DFT results

Within r2SCAN, the peroxide state of self-trapped holes (charge +2) in amorphous In-Ga oxide with cation ratio In:Ga = 2:1 (on atoms up to a few Å from a valence-band-edge O atom initially bound to Ga at 1.82 Å and to In at 2.11 and 2.25 Å) (remark: a learned potential made the glass; not checked against measurements, and a related check on crystals missed; a single hole may be bound too weakly; one site in one model) is found to have a correlation energy U of -0.06 eV. Within r2SCAN, the peroxide state of self-trapped holes (charge +2) in amorphous In-Zn oxide with cation ratio In:Zn = 2:1 (on atoms within a few Å of an O site at the top of the valence band, originally bonded to Zn at 1.91 Å, Zn at 2.13 Å, In at 2.14 Å, In at 2.18 Å) (remark: a learned potential made the glass; not checked against measurements, and a related check on crystals missed; a single hole may be bound too weakly; one site in one model; includes a lasting rearrangement of the glass; the holes would rather be in the valence band) is found to have a correlation energy U of -0.21 eV. a Si_3≡Si• defect near the interface of the Hf0.5Zr0.5O2/SiO2/Si(001) stack (0.6 Å deep in Si, interface 1, top SiO2/Si(001) interface) was studied in HISS (remark: one site in one model; the same calculation in HSE06 failed its lab check), where its Hubbard U of the defect level, U_eff, with q = 0 as the middle charge state equals 1.10 eV. Within r2SCAN, interstitial O in non-crystalline InGaZnO4 (at a site where it rests at charge 0 as a peroxide ion, with O bonded to Ga at 1.86 Å, and O bonded to Zn at 2.01 Å, In at 2.15 Å) (remark: a learned potential made the glass; not checked against measurements, and a related check on crystals missed; a single hole may be bound too weakly; one site in one model) is found to have a correlation energy U of -0.49 eV. the molecular O2 interstitial defect in amorphous InGaO (In/Ga = 3/1) (site bordering a void, geometry at charge 0: spin-triplet O2, one O without metal bonds, the other with d(O–In) = 2.49 Å) was studied in HSE06 (relaxed in HSE06) (remark: a learned potential made the glass; not checked against measurements, and a related check on crystals missed; one site in one model), where its correlation energy U equals 0.34 eV. O_i defect in amorphous In-Ga oxide, cation ratio In:Ga = 1:5 (site relaxing to a peroxide at q = 0, first O: d(O–Ga) = 1.97, 2.01 Å, second O: d(O–Ga) = 1.95 Å, d(O–In) = 2.23 Å) was studied in r2SCAN (remark: a learned potential made the glass; not checked against measurements, and a related check on crystals missed; a single hole may be bound too weakly; one site in one model), where its correlation energy U equals -0.81 eV. a near-interface hydrogen interstitial in a-HfO2/ML-WS2 (0.4 Å into the monolayer WS2 from interface 2, bonded to 1 O at charge +1, bonded to 1 Hf at charge -1) was studied in HSE06+D3(BJ) (remark: one site in one model; this method missed its lab check), where its Hubbard U of the defect level, U_eff, with q = 0 as the middle charge state equals -3.35 eV. an N vacancy close to the Si3N4/GaN interface for the two polar orientations of GaN (a-Si3N4/GaN(000-1) N-face, interface 2, 4.0 Å into the a-Si3N4, site bonded to 3 Si) was studied in HISS (remark: one site in one model; the same calculation in HSE06 missed its lab check), where its Hubbard U of the defect level, U_eff, with q = +1 as the middle charge state equals 2.34 eV. Within r2SCAN, an O vacancy near the interface between monoclinic HfO2(001) and amorphous SiO2, HfO2 on top (m-HfO2, 2.6 Å from interface 2, 4×Hf coordination) (remark: one site in one model; the same calculation in HSE06 missed its lab check) is found to have a Hubbard U of the defect level, U_eff, with q = +1 as the middle charge state of 0.23 eV. Al2O3/GaN(0001) interface with a nearby nitrogen vacancy (3.5-Å depth in GaN relative to interface 2, (000-1) (N-polar) GaN face adjoining Al2O3, bonded to 4 Ga atoms) was studied in HSE06 (remark: one site in one model; not converged with the cell's size; this method missed its lab check), where its Hubbard U of the defect level, U_eff, with q = +2 as the middle charge state equals -0.13 eV. nitrogen vacancy (V_N) in the vicinity of the Si3N4/Si(111) interface (3-coordinated site (all Si) in amorphous Si3N4, 2.2 Å away from interface 2) was studied in HSE06 (remark: one site in one model; this method missed its lab check), where its Hubbard U of the defect level, U_eff, with q = 0 as the middle charge state equals -1.40 eV. one N atom replacing one O atom in amorphous Ga-Zn oxide (Ga:Zn atomic ratio 1:1) (on a host O site, original nearest neighbours Ga (1.84 Å), Ga (1.89 Å) and Zn (1.91 Å)) was studied in DD-PBE0 (remark: a learned potential made the glass; not checked against measurements, and a related check on crystals missed; a single hole may be bound too weakly; one site in one model), where its correlation energy U equals 0.49 eV. interstitial H near the interfaces of HfO2 over SiO2 on Si(110) (1.7 Å into the amorphous HfO2 from interface 3, the second interface of SiO2 with HfO2, bonded to 1 O at charge +1, bonded to 2 Hf at charge -1) was studied in HISS (remark: one site in one model; the same calculation in HSE06 missed its lab check), where its Hubbard U of the defect level, U_eff, with q = 0 as the middle charge state equals -4.27 eV. Within HSE06, an N vacancy close to the Si3N4/Al0.25Ga0.75N interface for the two polar orientations of Al0.25Ga0.75N (interface 2: N-polar Al0.25Ga0.75N(000-1) against Si3N4, site 0.8 Å into Al0.25Ga0.75N with 3 Ga and 1 Si neighbours) (remark: one site in one model; not converged with the cell's size; this method missed its lab check) is found to have a Hubbard U of the defect level, U_eff, with q = -2 as the middle charge state of 0.17 eV. Within DD-PBE0, interstitial oxygen in amorphous indium gallium zinc oxide (In:Ga:Zn = 3:1:1) (at a site where it rests at charge 0 as a peroxide ion, with O bonded to In at 2.16 Å, In at 2.26 Å, In at 2.42 Å, and O bonded to In at 2.23 Å, In at 2.30 Å, In at 2.35 Å) (remark: a learned potential made the glass; not checked against measurements, and a related check on crystals missed; a single hole may be bound too weakly; one site in one model) is found to have a correlation energy U of -0.80 eV. an interstitial O2 in amorphous InGaZnO_x (In:Ga:Zn = 4:1:1) (void-edge site that at charge 0 holds triplet O2 bound end-on to Zn, O–Zn = 2.33 Å, distal O not bonded to a metal) was studied in HSE06 (relaxed in HSE06) (remark: a learned potential made the glass; not checked against measurements, and a related check on crystals missed; one site in one model), where its correlation energy U equals -0.14 eV. O vacancy in the vicinity of the a-Al2O3/a-ZrO2 interface (at a depth of 0.5 Å in amorphous Al2O3 from interface 2, with 2 Al and 1 Zr nearest neighbors) was studied in TASK (remark: one site in one model; a nearby site is lower; a lower state of another sort isn't counted; a lower structure may be missing; the same calculation in HSE06 missed its lab check), where its Hubbard U of the defect level, U_eff, with q = +1 as the middle charge state equals 0.25 eV. nitrogen incorporated in place of oxygen in the amorphous Ga2O3 network (on a threefold-coordinated O site with Ga neighbors at 1.82, 1.87 and 2.16 Å in the pristine host) was studied in HSE06 (relaxed in HSE06) (remark: a learned potential made the glass; not checked against measurements, and a related check on crystals missed; one site in one model), where its correlation energy U equals -0.28 eV. Within TASK, interstitial H near the interface of amorphous SiO2 on amorphous InGaZnO4 (5.7 Å into the amorphous SiO2 from interface 1, bonded to 1 O at charge +1, bonded to 1 Si at charge -1) (remark: one site in one model; includes a wider rearrangement of the stack; its depth differs with its charge; the same calculation in HSE06 missed its lab check) is found to have a Hubbard U of the defect level, U_eff, with q = 0 as the middle charge state of -1.83 eV. interstitial oxygen in amorphous indium gallium zinc oxide (In:Ga:Zn = 1:3:2) (site forming a peroxide in charge state 0, one O bonded to Ga (1.89 Å) and In (2.13 Å), the other to Ga (1.93 Å) and In (2.55 Å)) was studied in r2SCAN (remark: a learned potential made the glass; not checked against measurements, and a related check on crystals missed; a single hole may be bound too weakly; one site in one model), where its correlation energy U equals -0.58 eV. Within r2SCAN, N on O's site in amorphous In-Ga-Zn oxide (In:Ga:Zn = 2:2:1) (at an O site originally bonded to Ga at 1.89 Å, In at 2.08 Å, In at 2.09 Å) (remark: a learned potential made the glass; not checked against measurements, and a related check on crystals missed; a single hole may be bound too weakly; one site in one model) is found to have a correlation energy U of -0.87 eV. Within HISS, nitrogen substituting for oxygen in amorphous indium gallium zinc oxide (In:Ga:Zn = 1:1:2) (on a host O site, original nearest neighbours Ga (1.84 Å), Ga (1.88 Å) and Zn (1.97 Å)) (remark: a learned potential made the glass; not checked against measurements, and a related check on crystals missed; a single hole may be bound too weakly; one site in one model; includes a lasting rearrangement of the glass) is found to have a correlation energy U of -0.07 eV. Within HSE06, interstitial H near the interface of Al2O3 on Al0.25Ga0.75N(0001) (5.0 Å into the amorphous Al2O3 from interface 1, the Ga face, (0001), of Al0.25Ga0.75N against Al2O3, bonded to 1 O at charge +1, bonded to 2 Al at charge -1) (remark: one site in one model; the H stays a proton, with its electrons on the stack's own atoms; its depth differs with its charge; this method missed its lab check) is found to have a Hubbard U of the defect level, U_eff, with q = 0 as the middle charge state of -3.15 eV. Within HISS, H interstitial near the amorphous Al2O3/amorphous InGaZn4O7 interface (distance to interface 2 = 3.9 Å, in a-InGaZn4O7, CN(O) = 1 at q = +1, CN(In) = 1 and CN(Zn) = 1 at q = -1) (remark: one site in one model; includes a wider rearrangement of the stack; its depth differs with its charge; the same calculation in HSE06 missed its lab check) is found to have a Hubbard U of the defect level, U_eff, with q = 0 as the middle charge state of -3.84 eV.